{"formula": "NbO4Ti", "sg": "I-4m2", "xc": "r²SCAN", "formation energy from the elements [eV atom⁻¹]": -3.07}
{"formula": "As5B6Sb", "sg": "Pm", "xc": "HSE", "formation energy from the elements [eV atom⁻¹]": -0.02}
{"formula": "C16H16N2O4", "sg": "P-1", "xc": "DFT-LDA", "remark": "doubtful: it includes the strain energy of another functional's geometry", "formation energy from the elements [eV atom⁻¹]": -0.29}
{"formula": "HfSe2", "sg": "P63/mmc", "xc": "MS2", "remark": "doubtful: it includes the strain energy of another functional's geometry", "formation energy from the elements [eV atom⁻¹]": -1.20}
{"formula": "Co3Cu2Ni", "sg": "P4mm", "xc": "SCAN+rVV10", "remark": "doubtful: it includes the strain energy of another functional's geometry", "formation energy from the elements [eV atom⁻¹]": 0.04}
{"formula": "Sr2Pd3CdBi4", "sg": "P-4m2", "xc": "r²SCAN", "formation energy from the elements [eV atom⁻¹]": -0.58}
{"formula": "CdPb4S5", "sg": "I4", "xc": "LAK", "formation energy from the elements [eV atom⁻¹]": -0.79}
{"formula": "ScCoGeC", "sg": "Pmc21", "xc": "r²SCAN", "formation energy from the elements [eV atom⁻¹]": -0.04}
{"formula": "CoRu6Si7", "sg": "P4/mmm", "xc": "BEEF-vdW", "formation energy from the elements [eV atom⁻¹]": -0.58}
{"formula": "Al2SeSn", "sg": "I-42d", "xc": "GGA-PBEsol", "formation energy from the elements [eV atom⁻¹]": -0.20}
{"formula": "Os2PuSn2", "sg": "I4/mmm", "xc": "mBEEF", "remark": "doubtful: it includes the strain energy of another functional's geometry", "formation energy from the elements [eV atom⁻¹]": 0.19}
{"formula": "B4CoMn7", "sg": "Amm2", "xc": "PET-OMat-S (machine-learned potential)", "formation energy from the elements [eV atom⁻¹]": -0.40}